DFT results

Formula  Space group  Case  Theory  Surface energy [J/m²]
chalcopyrite magnesium silicon nitride(110)  I-42d  film thickness 8.2 Å  PET-MAD-S 1.6 (machine-learned potential)  2.2
molybdenum phosphide(11-20)  P-6m2  film thickness 8.0 Å  DFT-PBEsol  2.8